Computed values

Calculations on an atomic Cl adsorbate on the (111)-oriented surface of cobalt [Fm3̄m] (chlorine coverage of one atom per 7.3 Å of step, on unreconstructed vicinal (332) with terraces of width 11.3 Å and close-packed B steps exposing triangular microfacets) with RPBE on rescaled PBEsol geometries (remark: the same calculation in r2SCAN+rVV10 missed its lab check) yield a step-edge binding energy Eb (most favourable terrace site to most favourable step site, positive for attraction to the step) of 0.37 eV, a change in step energy per unit length on moving Cl from the terrace to the step of -50 meV/Å, a log10 of the step-to-terrace site occupancy ratio (most stable site of each, dilute Boltzmann estimate at 25 °C) of 6.3, a log10 of the step-to-terrace site occupancy ratio (most stable site of each, dilute Boltzmann estimate at 200 °C) of 4.0 and a log10 of the step-to-terrace site occupancy ratio (most stable site of each, dilute Boltzmann estimate at 400 °C) of 2.8.
Calculations on the Mo solute atom at the (111) surface of iridium [Fm3̄m] (molybdenum coverage of one atom per 8.1 Å of step, on unreconstructed vicinal (332) with terraces of width 12.5 Å and close-packed B steps exposing triangular microfacets) with r2SCAN+rVV10 on rescaled PBEsol geometries (remark: this method missed its lab check) yield a step-edge binding energy Eb (most favourable terrace site to most favourable step site, positive for attraction to the step) of 0.35 eV, a change in step energy per unit length on moving Mo from the terrace to the step of -42 meV/Å, a log10 of the step-to-terrace site occupancy ratio (most stable site of each, dilute Boltzmann estimate at 25 °C) of 5.8, a log10 of the step-to-terrace site occupancy ratio (most stable site of each, dilute Boltzmann estimate at 200 °C) of 3.7 and a log10 of the step-to-terrace site occupancy ratio (most stable site of each, dilute Boltzmann estimate at 400 °C) of 2.6.
With r2SCAN+rVV10 on rescaled PBEsol geometries, we obtain for an atomic Si adsorbate on the (111)-oriented surface of copper [Fm3̄m] (unreconstructed vicinal (557), step type: A (close-packed, square microfacet), terrace width: 12.4 Å, coverage: 1 Si/7.6 Å of step) (remark: this method missed its lab check) a step-edge binding energy Eb (most favourable terrace site to most favourable step site, positive for attraction to the step) of 1.05 eV, a change in step energy per unit length on moving Si from the terrace to the step of -138 meV/Å, a log10 of the step-to-terrace site occupancy ratio (most stable site of each, dilute Boltzmann estimate at 25 °C) of 17.7, a log10 of the step-to-terrace site occupancy ratio (most stable site of each, dilute Boltzmann estimate at 200 °C) of 11.1 and a log10 of the step-to-terrace site occupancy ratio (most stable site of each, dilute Boltzmann estimate at 400 °C) of 7.8.
Calculations on an atomic F adsorbate on the (110)-oriented surface of ruthenium aluminide [Pm3̄m] (F line density of one atom per 10.3 Å of ledge, unreconstructed vicinal (5 4 1̄) face with ledges along [11̄1] and terraces 10.9 Å across) with r2SCAN+rVV10 on rescaled PBEsol geometries (remark: this method missed its lab check; run without spin, though a magnetic state may lie lower) yield a step-edge binding energy Eb (most favourable terrace site to most favourable step site, positive for attraction to the step) of 0.75 eV, a change in step energy per unit length on moving F from the terrace to the step of -72 meV/Å, a log10 of the step-to-terrace site occupancy ratio (most stable site of each, dilute Boltzmann estimate at 25 °C) of 12.6, a log10 of the step-to-terrace site occupancy ratio (most stable site of each, dilute Boltzmann estimate at 200 °C) of 7.9 and a log10 of the step-to-terrace site occupancy ratio (most stable site of each, dilute Boltzmann estimate at 400 °C) of 5.6.